First-principles data

* amorphous SiO2 with 4.1 OH groups/nm², Si atom (in I2Si; bonded to 2 I, and to 2 O of the surface) of the adsorbed product of the step O-H* + O-SiI3* → (O)2SiI2* + HI (earlier: SiI4 binds at O-H and loses I as HI), θ = 0.69 nm⁻²: PBEsol ΔSCF on r2SCAN+rVV10 geometries (remark: not checked against measurements; one small patch, and a learned potential made the glass; the surface is metastable, as it has a lower form; the product may have lower forms) ΔBE(Si 2p3/2) vs. gas-phase SiI4 (reference Si bonded to 4 I) -0.03 eV
* bare MgO(100), Si atom (in Cl3Si; bonded to 3 Cl, and to O of the surface) of the adsorbed product of the step Si2Cl6 → SiCl3* + SiCl3* (SiCl3 = trichlorosilyl), coverage 0.71 per nm²: HSE06 ΔSCF on r2SCAN+rVV10 geometries (remark: not checked against measurements; the product may have lower forms) ΔBE(Si 2p3/2) vs. Si bonded to 3 Cl and Si in Si2Cl6(g) -1.01 eV
* hydroxylated (-111) surface of monoclinic ZrO2 with 4.5 bridging OH groups per nm², Si atom (bonded to H and 3 Cl, and to 2 O of the surface) of intact adsorbed SiHCl3, θ = 0.75 nm⁻²: r2SCAN ΔSCF on r2SCAN+rVV10 geometries (remark: not checked against measurements; at best metastable, as a reacted form is lower; a bond of the surface opens) shift in silicon 2p3/2 binding energy from that of silicon bonded to H and 3 Cl in SiHCl3 vapour -2.71 eV, ΔE_B^IS(Si 2p3/2) with respect to Si bound to H and 3 Cl in gaseous SiHCl3 -1.12 eV, silicon 2p3/2 shift, final-state (screening) part, relative to Si bonded to H and 3 Cl in gaseous SiHCl3 -1.59 eV
* (0001)-oriented β-Si3N4 with surface concentrations of 6.0 × 10¹⁴ NH2/cm² and 6.0 × 10¹⁴ NH/cm², Si atom (in a molecule with no bond to the surface; bonded to 3 O and C) of intact adsorbed SiPh(OMe)3, θ = 0.67 nm⁻²: PBEsol ΔSCF on r2SCAN+rVV10 geometries (remark: not checked against measurements) Si 2p3/2 binding energy shift with respect to Si bonded to 3 O and C in gaseous PhSi(OMe)3 -0.57 eV
* HfO2(-111) (monoclinic, hydroxylated, 2.3 terminal OH nm⁻² + 2.3 bridging OH nm⁻²), Si atom (bonded to O and 3 C) of intact adsorbed SiMe3(OH), θ = 0.76 nm⁻²: HSE06 ΔSCF on r2SCAN+rVV10 geometries (remark: not checked against measurements) core-level Si 2p3/2 binding-energy shift (relative to Si bonded to O and 3 C in gaseous SiMe3(OH)) -0.26 eV
* AlN(0001) surface with 3/4 of the topmost Al atoms terminated by OH and the remaining 1/4 by H2O, Si atom (bonded to 4 Cl, and to O of the surface) of intact adsorbed SiCl4, θ = 1.00 nm⁻²: PBEsol ΔSCF on r2SCAN+rVV10 geometries (remark: not checked against measurements; the slab has an unscreened polarization field; the surface is metastable, as it has a lower form; partly dissociated, with a bond stretched by over 18%; a bond of the surface opens) ΔBE(Si 2p3/2) vs. gas-phase SiCl4 (reference Si bonded to 4 Cl) -2.23 eV
* pristine p(2×2)-reconstructed Si(100) with buckled dimers, Si atom (bonded to 2 H and 2 N) of intact adsorbed SiH2(NHtBu)2, θ = 0.42 nm⁻²: HSE06 ΔSCF on r2SCAN+rVV10 geometries (remark: not checked against measurements; at best metastable, as a reacted form is lower) core-level Si 2p3/2 binding-energy shift (relative to Si bonded to 2 H and 2 N in gaseous SiH2(NHtBu)2) 0.20 eV
* hydroxylated (001) surface of anatase TiO2 with 4.7 terminal OH groups per nm², Si atom (in Cl3Si; bonded to 3 Cl, and to O of the surface) of the adsorbed product of the step O-H* + SiCl4 → O-SiCl3* + HCl, θ = 0.78 nm⁻²: PBEsol ΔSCF on r2SCAN+rVV10 geometries (remark: not checked against measurements; the real surface's full reconstruction is left out; the product may have lower forms) ΔBE(Si 2p3/2) vs. gas-phase SiCl4 (reference Si bonded to 4 Cl) -1.47 eV
* pristine cobalt (0001) substrate, Si atom (in C5H16NSi2; bonded to N and 2 C, and to Co of the surface) of reacted SiMe3(NHSiMe3) (split into C5H16NSi2 (on Co) and CH3 (on Co)), θ = 0.68 nm⁻²: r2SCAN ΔSCF on r2SCAN+rVV10 geometries (remark: not checked against measurements; other products may be lower) core-level Si 2p3/2 binding-energy shift (relative to Si bonded to N and 3 C in gaseous SiMe3(NHSiMe3), after adding the adsorbate-free surface's work function) -1.08 eV, initial-state part of the Si 2p3/2 shift (relative to Si bonded to N and 3 C in gaseous SiMe3(NHSiMe3), after adding the adsorbate-free surface's work function) 1.68 eV, final-state (screening) part of the Si 2p3/2 shift (relative to Si bonded to N and 3 C in gaseous SiMe3(NHSiMe3), after adding the adsorbate-free surface's work function) -2.76 eV
* gaseous fluorotrimethylsilane (SiMe3F), Si atom (bonded to F and 3 C), molecule in vacuo: all-electron r2SCAN ΔSCF on r2SCAN+rVV10 geometries ΔBE(Si 2p3/2) vs. gas-phase SiH4 (reference Si bonded to 4 H) -0.19 eV
* amorphous Al2O3 with 7.2 OH per nm², Si atom (bonded to 4 O) of intact adsorbed Si(OEt)4, coverage 0.45 per nm²: PBEsol ΔSCF on r2SCAN+rVV10 geometries (remark: not checked against measurements; one small patch, and a learned potential made the glass; the surface is metastable, as it has a lower form) core-level Si 2p3/2 binding-energy shift (relative to Si bonded to 4 O in gaseous Si(OEt)4) 0.73 eV
* hydroxylated rutile SnO2(110), with 4.7 terminal OH and 4.7 bridging OH per nm², Si atom (in Cl5Si2; bonded to 3 Cl and Si) of the adsorbed product of the step O-H* + Si2Cl6 → O-Si(SiCl3)Cl2* + HCl (SiCl3 = trichlorosilyl), coverage 0.78 per nm²: r2SCAN ΔSCF on r2SCAN+rVV10 geometries (remark: not checked against measurements; the product may have lower forms) ΔBE(Si 2p3/2) vs. Si bonded to 3 Cl and Si in Si2Cl6(g) -1.23 eV, initial-state Si 2p3/2 binding energy shift with respect to Si bound to 3 Cl and another Si in gaseous Si2Cl6 -0.43 eV, Si 2p3/2 final-state shift vs. Si with 3 Cl and one Si as nearest neighbors in Si2Cl6 vapor -0.80 eV
* pristine β-Ga2O3(010), Si atom (in H8NSi3; bonded to 2 H and N, and to O of the surface) of reacted trisilylamine (split into H8NSi3 (on Ga and O) and H (on Ga)), θ = 0.73 nm⁻²: PBEsol ΔSCF on r2SCAN+rVV10 geometries (remark: not checked against measurements; the surface is metastable, as it has a lower form; other products may be lower) Si 2p3/2 CLS (reference: Si bonded to 3 H and N in SiH3(NSi2H6) gas) 0.65 eV
* pristine p(2×2)-reconstructed Ge(100) with buckled dimers, Si atom (bonded to 3 Cl and Si, and to Ge of the surface) of intact adsorbed Si2Cl6, θ = 0.78 nm⁻²: HSE06 ΔSCF on r2SCAN+rVV10 geometries (remark: not checked against measurements; at best metastable, as a reacted form is lower) ΔBE(Si 2p3/2) vs. Si bonded to 3 Cl and Si in Si2Cl6(g) -2.77 eV
* Ru(0001) slab with H adatoms in threefold fcc sites at full monolayer coverage, Si atom (bonded to 3 H, and to 3 Ru of the surface) of intact adsorbed SiH2, θ = 0.99 nm⁻²: RPBE ΔSCF on r2SCAN+rVV10 geometries (remark: not checked against measurements; a bond of the surface opens) XPS chemical shift of Si 2p3/2 vs. Si bonded to 2 H in SiH2(g) (adsorbate-free surface work function added) -3.83 eV
* bare (0001)-oriented slab of hexagonal La2O3, Si atom (in C3H9Si; bonded to 3 C, and to O of the surface) of reacted SiMe3Cl (split into C3H9Si (on O) and Cl (on La)), θ = 0.83 nm⁻²: PBEsol ΔSCF on r2SCAN+rVV10 geometries (remark: not checked against measurements; other products may be lower; a little less sure, as it converged slowly) ΔE_B(Si 2p3/2) relative to Si bound to one Cl and 3 C in gaseous (CH3)3SiCl -1.47 eV